Task: estimate the DFT (LDA) result for the (010) face of Y<sub>6</sub>C<sub>2</sub>NTe<sub>3</sub> [C2/m] (5.6 Å film).
Answer: density of states within about 0.2 eV of the Fermi level 0.594 states/eV per atom